Calculated properties

| formula | symmetry | theory | surface energy [J/m²] |
|---|---|---|---|
| Rb2MoS4 (001) surface | Pnma | r2SCAN+rVV10 | 0.21 |